Computed values

Task: estimate the r²SCAN result for SrAg2In3 (C2/m).
Answer: average volume per atom 25 Å^3/atom

Q: What does r²SCAN give for MnPt5 (Cmmm)?
A: The largest atom-resolved magnetic moment is 4.09 μB, the spontaneous magnetization is 0.67 T, the absolute spin polarisation at the Fermi level is 23 % and the energy of the lowest non-ferromagnetic order relative to the ferromagnetic state is 5 meV per magnetic atom.

Task: estimate the r2SCAN+U result for Zn3MnFe8O16 (P-4m2) (remark: without LO-TO splitting).
Answer: highest Γ-point phonon frequency 657 cm^-1

Task: estimate the r²SCAN result for the (102) surface of Mg2CdZnS4 (I-42m).
Answer: specific surface energy 0.6 J m-2

Q: What does r²SCAN give for Ca2PdCu (P21/m)?
A: The transport spin polarisation Pt (negative for minority spin) is 0.00 %, the lowest intraband plasma frequency over all polarization directions is 3.31 eV, the maximum directional plasma frequency ωp,max is 5.04 eV, the ρλ is 19.4 10⁻¹⁶ Ω m², the best-axis ρλ product is 14.1 10⁻¹⁶ Ω m² and the product of bulk resistivity and mean free path along the least favourable axis is 29.3 10⁻¹⁶ Ω m².

Task: estimate the r²SCAN result for L12 Fe3Ge.
Answer: formation enthalpy -0.1 eV atom⁻¹

Q: What does r2SCAN+rVV10 give for CdIn2Se4 (I-42m) (remark: without LO-TO splitting)?
A: The highest Γ-point phonon frequency is 218 cm^-1.

Q: What does r²SCAN give for Ta4NiGa (P4/mcc)?
A: The net magnetization is 0.0 Bohr magnetons per atom.

Task: estimate the Ziman's formula (on r2SCAN's electron-phonon coupling, with PBEsol's spin-orbit correction) result for Sc3Hf2N4 (C2/m) (spin-orbit: if heavy).
Answer: r2SCAN phonon-limited temperature coefficient of resistivity α at 300 K with any correction for spin-orbit coupling 0.462 % per K

Task: estimate the r²SCAN result for Cu2ZnGeSe4 (I-4).
Answer: bulk elastic modulus 68 GPa

Task: estimate the r2SCAN+U, with HSE06's ε∞ result for MgMnF5 (C2/c).
Answer: highest zone-centre vibrational frequency including the LO shift 757 cm^-1

Task: estimate the r²SCAN result for Sr4Zn3Ge (Pmm2).
Answer: second-largest principal plasma energy ħω_p as a fraction of the largest 0.84, flat-surface solar absorptance 45 %, visible light transmittance of a film 200 nm thick 0.00 %, plasmonic FOM (−Re ε/Im ε) at 555 nm 0.25, reflectivity R(λ = 555 nm) 45 % and ΔR between polarizations at 555 nm 22 points

Q: What does GGA-PBEsol give for Zr4CuGe (I422)?
A: The logarithmically averaged phonon energy ħω_log is 14.4 meV, the clean-limit London penetration depth is 82 nm, the ξ_clean is 53 nm, the superconducting gap variation over the Fermi surface is 38 % and the λep⟨(ħω)²⟩ is 182 meV².

Task: estimate the HSE result for rock-salt MnO (Fm-3m).
Answer: theoretical Eg (direct) 3.70 eV

Q: What does r2SCAN+rVV10 give for CuAlSeS (I212121)?
A: The D_calc is 4.24 g/cc, the signed distance to the hull of all other phases (positive above) is 8 meV per atom and the E_coh is 4.26 eV atom⁻¹.

Task: estimate the r²SCAN result for Sr2Rh2Cu15 (R-3m).
Answer: net magnetization 0.0 Bohr magnetons per atom

Task: estimate the r²SCAN result for Ti3C2N (P-3m1).
Answer: root mean square Fermi velocity 6.66 10⁵ m/s, plasma frequency along the a axis 5.41 eV, plasma frequency along the b axis 5.41 eV and ωp,c 4.21 eV

Task: estimate the r2SCAN+rVV10 result for Ge4SiTe6 (Cc).
Answer: rigidity modulus 5 GPa and E-modulus 13 GPa

Task: estimate the r²SCAN result for HgGa4As4S (Cm).
Answer: rigidity modulus 39 GPa and E-modulus 98 GPa

Task: estimate the r²SCAN result for Ta4Co2N (Fd-3m).
Answer: net magnetization 0.4 Bohr magnetons per atom

Q: What does r²SCAN give for Zr4C3O (C2/m)?
A: The theoretical E_gap is 0.0 eV.

Q: What does r²SCAN give for SrSnGeO5 (C2/c)?
A: The net magnetization is 0.0 Bohr magnetons per atom.

Q: What does GW (G0W0 from r2SCAN) give for orthorhombic Sr2Si (Pnma) (start: r²SCAN)?
A: The theoretical E_gap is 0.9 eV.

Task: estimate the HSE result for V2Mo2O11 (R-3m).
Answer: theoretical E_gap 1.8 eV